Simulation summary

HSE06 run on quartz (SiO2) [P3221, #154], Ga–B defect pair (Ga_Si–B_Si), minimum-energy configuration at every charge state (remark: the pair may not be bound; energies and stresses disagree on it; not checked against measurements) finished: relaxation volume (charge -2, Fermi level at the valence band top) = -6.3 Å³, relaxation volume (charge -2, Fermi level at the conduction band bottom) = -39.9 Å³
r2SCAN run on Ga dangling bond (backed by two As and one O) with added OH near the interface of Al2O3 on cation-terminated In0.5Ga0.5As(001), 0.3 Å inside In0.5Ga0.5As from interface 2, where its bottom cation-terminated (001) surface meets Al2O3 (remark: one site in one model; the passivant also bonds to other atoms; this method missed its lab check) finished: O-H bond length (charge state 0) = 0.964 Å, harmonic O-H stretch wavenumber (charge state 0) = 3773 cm-1, anharmonic O-H stretch wavenumber (charge state 0) = 3599 cm-1, harmonic O-D stretch wavenumber (charge state 0) = 2747 cm-1, anharmonic O-D stretch wavenumber (charge state 0) = 2654 cm-1
HSE06 run on monoclinic HfO2, vacancy–Ba defect pair (Vac_O–Ba_Hf), charge -1, spin 1/2, on the O site with 3 Hf at a mean 2.08 Å, about C1 symmetry, nucleus: Hf with 6 O at 1.99 to 2.24 Å, 3.59 Å from the atom with the most spin finished: net spin on the atom (in its Voronoi cell) = 0.212 electrons, net s spin on the atom (in its PAW sphere) = 0.004 electrons, net p spin on the atom (in its PAW sphere) = 0.007 electrons, net d spin on the atom (in its PAW sphere) = 0.105 electrons
PBEsol on rescaled r2SCAN geometries run on Pt2Al3 [P-3m1] (remark: not checked against measurements) finished: bulk ballistic conductance per area at 300 K (along [1-210]) = 0.485 ×10¹⁵ S/m²
optB86b-vdW on r2SCAN geometries run on TiSi [Pnma, #62], interstitial Li atom (remark: not checked against measurements) finished: solution energy (against bulk Li) = 2.65 eV
r2SCAN+rVV10//rev-vdW-DF2 run on elementary step CH3NH* → CH3N* + H* on the Si-terminated (210) surface of HfSi (cell with b < c < a) (remark: the same calculation in rev-vdW-DF2 missed its lab check) finished: activation barrier from the adsorbed reactant = 0.85 eV
RPBE + harmonic transition-state theory on rescaled r2SCAN geometries and vibrations run on TiC [Fm-3m, #225], diffusion of interstitial F, resting state: F_C + kicked-out C (remark: not checked against measurements; one saddle of the network is mostly a move of host atoms, with an assumed prefactor; a lower path may have been missed; most of the impurity would be trapped at vacancies, so a measured diffusivity would be lower) finished: log10 of the diffusivity in m²/s (100 °C) = -60.1, log10 of the diffusivity in m²/s (400 °C) = -36.1, log10 of the diffusivity in m²/s (800 °C) = -25.0, activation energy of diffusion (Arrhenius slope at 400 °C) = 3.99 eV, log10 of the diffusion prefactor D0 in m²/s (400 °C) = -6.2
PBEsol ΔSCF on HSE06 geometries run on GeO2 on Ge(001), O atom (bonded to 2 Ge at 1.75 to 1.87 Å with an angle of 106°; 2.2 Å from the defect's centre; 2.0 Å into the amorphous GeO2 from the interface) at interstitial H (charge -1; 0.1 Å into the amorphous GeO2 from the interface) in a stack (remark: atoms' shifts narrowly missed their lab check; one small model of the interface; includes a wider rearrangement of the stack; atoms move off their sites) finished: core-level O 1s binding-energy shift (relative to the same atom without the defect) = -0.89 eV, initial-state part of the O 1s shift (relative to the same atom without the defect) = -1.02 eV, final-state (screening) part of the O 1s shift (relative to the same atom without the defect) = 0.13 eV